Compound; Symmetry; Method; Result
In2AlCrO6; R3, rhombohedral; r2SCAN+U; "size of the Cr NMR quadrupolar coupling CQ 0.072 MHz; Cr NQR frequency ν_NQR (highest line) 0.036 MHz"
Sr2TiTaO6; P4/mmm, tetragonal; r2SCAN+U; "size of the Ti NMR quadrupolar coupling CQ 2.12 MHz; Ti NQR frequency ν_NQR (highest line) 0.454 MHz; principal component of the electric field gradient at the tantalum site -8.12 ×10²¹ V/m²; quadrupole asymmetry parameter for tantalum 0.00; size of the Ta NMR quadrupolar coupling CQ 622 MHz; Ta NQR frequency ν_NQR (highest line) 133 MHz"
Tl2CeBr6; R-3; r2SCAN+rVV10; "size of the Br NMR quadrupolar coupling CQ 27.2 MHz; Br NQR frequency ν_NQR (highest line) 13.8 MHz"
CoNi3Zn; P2_1/m, monoclinic; r²SCAN; "size of the Zn NMR quadrupolar coupling CQ 0.456 MHz; Zn NQR frequency ν_NQR (highest line) 0.128 MHz"
C5H5NO3S; P21/c; r2SCAN+rVV10; "size of the S NMR quadrupolar coupling CQ 1.92 MHz; S NQR frequency ν_NQR (highest line) 1.09 MHz"
TiGa2Al; I4/mmm, tetragonal; r²SCAN; "size of the Ga NMR quadrupolar coupling CQ 18.4 MHz; Ga NQR frequency ν_NQR (highest line) 9.22 MHz; principal component of the electric field gradient at the aluminum site 3.53 ×10²¹ V/m²; quadrupole asymmetry parameter for aluminum 0.00; size of the Al NMR quadrupolar coupling CQ 12.5 MHz; Al NQR frequency ν_NQR (highest line) 3.76 MHz"
RbSrIrCl6; P312, trigonal; r2SCAN+rVV10; "size of the Sr NMR quadrupolar coupling CQ 34.8 MHz; Sr NQR frequency ν_NQR (highest line) 5.80 MHz; principal component of the electric field gradient at the chlorine site 19.0 ×10²¹ V/m²; quadrupole asymmetry parameter for chlorine 0.21; size of the Cl NMR quadrupolar coupling CQ 37.5 MHz; Cl NQR frequency ν_NQR (highest line) 18.9 MHz"
Cu2HgGeSeS3; Cm, monoclinic; r²SCAN; "size of the Ge NMR quadrupolar coupling CQ 4.87 MHz; Ge NQR frequency ν_NQR (highest line) 0.809 MHz; principal component of the electric field gradient at the selenium site 25.9 ×10²¹ V/m²; quadrupole asymmetry parameter for selenium 0.71"
MgCoPd6; P4/mmm, tetragonal; r²SCAN; "size of the Co NMR quadrupolar coupling CQ 27.9 MHz; Co NQR frequency ν_NQR (highest line) 5.97 MHz"
germanium(IV) sulfide; P4_2/nmc, tetragonal; r2SCAN+rVV10; "size of the S NMR quadrupolar coupling CQ 34.0 MHz; S NQR frequency ν_NQR (highest line) 17.7 MHz"
E-phase TiNiSi; -; r²SCAN; "size of the Ni NMR quadrupolar coupling CQ 6.08 MHz; Ni NQR frequency ν_NQR (highest line) 3.17 MHz; principal component of the electric field gradient at the silicon site 1.31 ×10²¹ V/m²; quadrupole asymmetry parameter for silicon 0.60"
LiCeZnAs2; P3m1, trigonal; r²SCAN; "size of the Zn NMR quadrupolar coupling CQ 5.94 MHz; Zn NQR frequency ν_NQR (highest line) 1.78 MHz"